Calculated properties

1. the reaction ZnI2* → ZnI* + I* on Mo(110): optB88-vdW//rev-vdW-DF2 (remark: the same calculation in rev-vdW-DF2 missed its lab check) saddle-point energy with respect to the gaseous reactant -3.65 eV
2. Ru [P63/mmc], interstitial S, under 1 bar of S2, if no compound forms: r²SCAN+rVV10 on rescaled r²SCAN geometries (remark: not checked against measurements; the small cell strains the interstitial, raising its energy) log10 of the sulfur solubility (atoms per host atom) at 100 °C -50.5, log10 of the sulfur solubility (atoms per host atom) at 400 °C -30.4, log10 of the sulfur solubility (atoms per host atom) at 800 °C -21.0
3. AlH3(N(CH3)3) adsorbed on Al-terminated Al3Ti(110) precovered with 17.1 Al per nm², periodic surface cell of 1.4 square nanometres: optB88-vdW//rev-vdW-DF2 (remark: the same calculation in rev-vdW-DF2 missed its lab check on clean surfaces) adsorption energy E$_{ads}$ (negative = bound) -0.86 eV, change in adsorbate binding energy from the clean surface (positive = weakened, negative = strengthened) 0.52 eV
4. a-In–Ga–Zn–O with cation ratio In:Ga:Zn = 1:1:2, O atom (bonded to 2 In, 1 Ga and 1 Zn at 1.91 to 2.17 Å), quenched sample no. 7, free of defects: r²SCAN with semicore states (remark: such values missed their lab check; a learned potential made the glass) ¹⁷O quadrupolar coupling constant C_Q -1.03 MHz
5. Cu_Mo substitution at the coincidence-site-lattice interface between tetragonal MoSi$_{2}$(110) and a graphene bilayer, solute on the most compressed Mo site, 0.71 nm² per solute atom, 4:13 surface-cell match, 13.9° rotation, graphene strain 2.1% and 1.8%: r²SCAN+rVV10 (remark: not checked against measurements; an idealized interface, with no sites tried inside the graphene) ΔE$_{seg}$ from a substitutional site in bulk MoSi$_{2}$ (negative = attractive) -0.22 eV
6. TaN [P-62m], I interstitial (I$_\text{i}$), most stable site, I takes a site of N and pushes that atom out, I next to 5 Ta and 5 N, host Ta/N displaced off the lattice sites: r²SCAN Bader charge on I -0.63 e, Bader atomic volume of iodine 20.3 Å³
7. polar orthorhombic (Pca21) Hf0.5Zr0.5O2 with La on 6.25% of the cation sites and P on 6.25% of the cation sites, stress-free, one quasi-random Hf14Zr14La2P2O64 cell, lowest unconstrained path found for polarization reversal in 32 formula units: r²SCAN+rVV10 (remark: not checked against measurements; the polar phase is strongly distorted; a more distorted form of the stress-free polar phase is lower; the path passes a structure below both polar states; its saddle is one of uniform reversal) ferroelectric switching barrier 3.4 meV per formula unit
8. Ir(hfac)(CO)2 adsorbed on Ir(211) precovered with 2.2 Si per nm², 1.82 nm² cell, hfac: hexafluoroacetylacetonate: rev-vdW-DF2 net charge of the adsorbed species by Bader analysis -1.38 e, work function change upon adsorption, ΔΦ 0.15 eV, largest harmonic frequency of the adsorbed species 3070 cm-1
9. TS(Ru(CO)$_{3}$ + GeH$_{4}$ → RuH(GeH$_{3}$)(CO)$_{3}$, gas-phase oxidative addition), spin multiplicity 1, reaction step 2/2: ωB97X-D3(BJ) length of the Ge–H bond that is cleaved in the reaction 1.90 Å, Mayer bond order of the reaction's scissile Ge–H bond 0.45, Ru–Ge separation for the bond created by the reaction 2.34 Å, Mayer bond order of the Ru–Ge bond formed in the reaction 0.74, Ru–H separation for the bond created by the reaction 1.72 Å, Mayer bond order of the Ru–H bond formed in the reaction 0.53
10. one-layer AlInSSe$_{2}$ sheet isostructural with α-In$_{2}$Se$_{3}$, atomic layers Se-Al-S-In-Se counted from the bottom, coherent reversal at constant lattice from tetrahedral-bottom, octahedral-top, s = all-atom path length, polar form with tetrahedral site at bottom: r²SCAN+rVV10 (remark: not checked against measurements) middle-anion height above the mean metal plane at s = 0.33 Å 0.25 Å, middle-anion height above the mean metal plane at s = 0.66 Å 0.23 Å, middle-anion height above the mean metal plane at s = 0.99 Å 0.19 Å, middle-anion height above the mean metal plane at s = 1.33 Å 0.14 Å, middle-anion height above the mean metal plane at s = 1.75 Å 0.05 Å, middle-anion height above the mean metal plane at s = 2.1 Å -0.03 Å
11. gas-phase formation of Pt(CH₃S)Cl(CO)₂ and HCl from PtCl₂(CO)₂ and CH₃SH by protonolysis: ωB97M-V//ωB97X-D3(BJ) (remark: this method missed its lab check on transition metals' reaction enthalpies) 298 K reaction enthalpy -1.4 kJ mol⁻¹, free enthalpy of reaction Δ$_{r}$G at 100 °C and 1 bar 7.6 kJ mol⁻¹, free enthalpy of reaction Δ$_{r}$G at 200 °C and 1 bar 10.2 kJ mol⁻¹, free enthalpy of reaction Δ$_{r}$G at 300 °C and 1 bar 12.8 kJ mol⁻¹, free enthalpy of reaction Δ$_{r}$G at 400 °C and 1 bar 15.3 kJ mol⁻¹
12. amorphous In-Zn mixed oxide with a molar In-to-Zn ratio of 1:5, O atom (bonded to 1 In and 3 Zn at 1.95 to 2.25 Å), quenched sample no. 3, free of defects: LAK on r²SCAN geometries (remark: such values missed their lab check; a learned potential made the glass) ¹⁷O quadrupolar coupling constant C_Q 3.59 MHz
13. β-Si$_{3}$N$_{4}$(0001) surface terminated with 6.0 NH$_{2}$ and 6.0 NH per nm², band of the rock of NH2 bonded to Si (mixed with the bend of CH bonded to two C and Ru; 2 modes per cell) at the reacting site after the step N-H* + RuCp2 → N-Ru(C5H5)* + CpH, slab model with a cell area of 1.5 nm²: r²SCAN+rVV10 (remark: such values missed their lab check in r2SCAN+rVV10; the product may have lower forms) intensity-weighted average harmonic wavenumber 909 cm-1, ω$_{harm}$ (D in place of H) 717 cm-1
14. amorphous In-Ga-Zn oxide (In:Ga:Zn = 1:2:1), Zn atom (with a share of the trapped electrons; neighbours O at 2.00, 2.06 and 2.16 Å; nearest metal Zn at 2.53 Å; 6.23 Å from the defect) at interstitial H (charge -1; as a hydroxyl; nearest metals Ga at 2.5 Å, In at 2.7 Å, In at 3.0 Å, Ga at 3.1 Å and Zn at 3.1 Å): r²SCAN (remark: not checked against measurements; a learned potential made the glass; it may ionize in a larger cell; metals trap two of the electrons, and in HSE06 such forms are almost never as stable as charge +1; without the cell's charged background, about 0.2 eV higher per unit of positive charge; with the core hole its sign may differ) initial-state chemical shift of the Zn 1s binding energy from its mean in the defect-free film 0.23 eV, initial-state chemical shift of the Zn 1s XPS binding energy from the same atom's defect-free value 0.01 eV
15. alpha-Ge, O–N complex (O$_\text{i}$–N$_\text{Ge}$), at the measured lattice, charge +1, Cs symmetry, local vibrational mode: the 2nd highest of 5: r²SCAN KE(defect N)/KE(mode) 0.85, KE(defect O)/KE(mode) 0.07, kinetic energy distribution (KED) fraction for one germanium atom 1.75 Å from the defect's oxygen 0.04, angular deviation from ⟨110⟩ of the motion of the nitrogen atom in the defect 3 degrees
16. reactant complex of the gas-phase abstraction Al(N(CH$_{3}$)$_{2}$)3 + NH$_{2}$ → Al(CH$_{3}$NCH$_{2}$)(N(CH$_{3}$)$_{2}$)2 + NH$_{3}$, multiplicity: doublet: r²SCAN-D4//ωB97X-D3(BJ) (remark: not checked against measurements) enthalpy at 298 K with respect to the infinitely separated reactants -205.6 kJ mol⁻¹
17. the gas-phase silylation Ti(CH3)2Cp2 + Si2H6 → Ti(SiH3)(CH3)Cp2 + SiH3CH3: PW6B95-D3(BJ)//ωB97X-D3(BJ) (remark: not checked against measurements; part of the path wasn't followed, so the barrier may be higher) activation enthalpy at 298 K relative to the separated reactants on the singlet surface 175.0 kJ mol⁻¹
18. Ti [P6$_{3}$/mmc], freestanding (10-11) thin film (t = 1.78 nm), 16 atomic planes, both surfaces ending in Ti 0.37 Å above the adjacent plane as cut: PBEsol on rescaled r²SCAN geometries (remark: functionals differ widely on its moments) maximum atomic magnetic moment 0.44 μ_B, lowest signed atom-resolved magnetic moment (positive along the largest moment) -0.02 μ_B, summed site magnetic moments Σm_i per 16-atom cell 1.22 μ_B
19. NiAl [Pm-3m], vacancy-assisted Nb migration, substitutional on the Al site, paired with V_Al: optB86b-vdW on r²SCAN geometries (remark: not checked against measurements; in the lowest pair an atom of Ni has filled the Al vacancy and left its own site empty) solute–vacancy binding energy (positive = attractive) 0.34 eV
20. the reaction SiH2I2* → SiHI2* + H* on Si-terminated Mo3Si(110) precovered with 3.7 N(CH3)2 per nm², 1.35 nm² cell: harmonic transition-state theory on RPBE//rev-vdW-DF2 (remark: the layer rearranges into a higher form than its reference, and a lower one may exist; the search may have missed a lower arrangement of the layer; any barrier to entering the layer is left out) log10(reaction probability per collision from the gas) at 300 °C, site blocking by the layer ignored -11.6
21. gaseous SbFBr, name: bromofluoroantimony: G0W0@ωB97X-D3(BJ)//ωB97X-D3(BJ) (remark: not checked against measurements) ionisation energy of occupied level 1, counted from the highest, degenerate levels grouped 8.5 eV, ionisation energy of occupied level 2, counted from the highest, degenerate levels grouped 11.1 eV, ionisation energy of occupied level 3, counted from the highest, degenerate levels grouped 11.2 eV, ionisation energy of occupied level 4, counted from the highest, degenerate levels grouped 11.5 eV, ionisation energy of occupied level 5, counted from the highest, degenerate levels grouped 11.6 eV, ionisation energy of occupied level 6, counted from the highest, degenerate levels grouped 11.7 eV
22. monoclinic HfO2 [P21/c], Nb on Hf's site next to Si on Hf's site, charge 0, spin 1/2, about C1 symmetry, nucleus: Si with 4 O at 1.64 to 1.72 Å, part of the defect, 3.81 Å from the atom with the most spin: HSE (remark: the isotropic part lacks core polarization) ²⁹Si principal hyperfine coupling constant (smallest in magnitude) -0.54 MHz, intermediate-magnitude principal value of the ²⁹Si hyperfine tensor -0.55 MHz, ²⁹Si principal hyperfine coupling constant of largest magnitude -1.46 MHz
23. reaction Al(CH3CH(CH2)CH3)3* → Al(CH3CH(CH2)CH3)2* + CH3CH(CH2)CH3* on Al-terminated RuAl(100) precovered with 1.9 (EtCp) per nm², periodic surface cell of 1.61 square nanometres: harmonic transition-state theory on RPBE//rev-vdW-DF2 (remark: the layer rearranges into a lower form than its reference; counts from the reactant's rearranged layer; the top may be too high, as its layer is in a higher form than the reactant's; the search may have missed a lower arrangement of the layer; may be too fast, as any rise to the separated fragments isn't counted; the reactant is unbound in this method, so this means little) log10 k$_{f}$(200 °C) in s⁻¹ -5.7, log10 k$_{f}$(300 °C) in s⁻¹ -2.8, log10 k$_{f}$(400 °C) in s⁻¹ -0.7
24. rock-salt MgO, vacancy–N complex (V$_\text{O}$–N$_\text{O}$), charge +2, spin 1/2, about C2 symmetry, nucleus: Mg with 5 O at 2.08 to 2.13 Å and 1 N at 2.22 Å, 2.22 Å from the atom with the most spin, mean of 2 alike: HSE N↑ − N↓ in the atom's Voronoi cell -0.003 electrons, l = 0 projected spin population in the atom's PAW sphere -0.001 electrons, N$_{p}$↑ − N$_{p}$↓ in the atom's PAW sphere -0.001 electrons
25. transition state of the gas-phase oxygen transfer Rh(EtCp) + N2O → RhO(EtCp) + N2, triplet PES: ωB97X-D3(BJ) interatomic distance R(N-O) of the cleaving bond 1.55 Å, MBO(N–O) for the breaking bond 0.74, interatomic distance R(Rh-O) of the incipient bond 1.99 Å, Rh–O Mayer bond order (forming bond) 0.60
26. A-type La$_{2}$O$_{3}$, Zr–Al complex (Zr$_\text{La}$–Al$_\text{La}$), charge 0, spin 1/2, about Cs symmetry, nucleus: La with 7 O at 2.40 to 2.65 Å, 4.01 Å from the atom with the most spin, mean of 2 alike: r²SCAN on HSE06 geometries (remark: this charge is never the stable one) N↑ − N↓ in the atom's Voronoi cell 0.006 electrons
27. Ta [Im-3m], B trapped at a vacancy, B next to 9 Ta, including the vacancy's formation, B taken from α-rhombohedral B: r²SCAN+rVV10 on rescaled r²SCAN geometries (remark: not checked against measurements) solution energy without ZPE correction 1.85 eV
28. short-circuited Ru(0001)/ZrO$_{2}$(111)/Ru(0001) capacitor with a polar Pca2_1 film, 6 cation planes thick, hcp Ru strained to fit the film, abrupt single-domain model, polarization counted from cubic fluorite, with 1 O added for each outermost cation at its top interface, polarized toward the top interface, at the interface that the polarization points away from: r²SCAN+rVV10 (remark: not checked against measurements) interfacial separation (outermost film cations to first electrode plane) 2.90 Å, intralayer buckling of the electrode's 1st layer 0.17 Å, QTAIM charge per unit area on the closer half of the electrode 1.46 e/nm², average Bader charge of the film's outermost O atoms -1.25 e, maximum height of the film's O atoms above its outermost cation plane 0.99 Å
29. the aqueous cleavage of the Si-N bond of Si(NH2)2(OH)-NHSiH3 (a cluster model of silicon nitride) by water, 1 further explicit water, in pure water, associative path: ωB97M-V/SMD//B3LYP-D4 (remark: this method missed its lab check; the change with temperature is unreliable; ωB97M-V's Si-N barriers are far below those from measured etch rates) largest free energy barrier at 80 °C measured from the reactants or any preceding minimum 83.2 kJ mol⁻¹, log10 of the Eyring rate constant per bond (s⁻¹) in pure water at 80 °C 0.6, largest free energy barrier at 160 °C measured from the reactants or any preceding minimum 96.8 kJ mol⁻¹, log10 of the Eyring rate constant per bond (s⁻¹) in pure water at 160 °C 1.3
30. indium dangling bond with two P neighbours and one O neighbour plus an added Cl atom, near a HfO$_{2}$/InP(001) (In-terminated) interface, 1.0 Å inside InP from interface 2, where its bottom cation-terminated (001) surface meets HfO$_{2}$: r²SCAN (remark: one site in one model; the carrier is trapped on other atoms nearby; the site was built around H, so may be tight; a lower structure may be missing; the passivant also bonds to other atoms; not checked against measurements) energy required to remove the Cl atom to a free neutral atom at fixed defect charge 0 3.76 eV
31. an extra Ni atom in amorphous GeO2, charge +1, Fermi level at mid-gap, mean over cells' lowest sites: r²SCAN+rVV10 on r²SCAN geometries (remark: not checked against measurements; a learned potential made the glass) solution energy relative to bulk Ni 0.46 eV, solution energy relative to a free Ni atom -4.39 eV
32. α-Al$_{2}$O$_{3}$, Cu–Zn complex (Cu$_\text{i}$–Zn$_\text{Al}$), charge 0, atom: Al with 6 O at 1.78 to 2.17 Å and 1 Cu at 2.17 Å, 2.2 Å from the defect: PBEsol ΔSCF on r²SCAN geometries (remark: such values missed their lab check, which had only other elements) Al 2p core-level shift relative to the perfect crystal -0.29 eV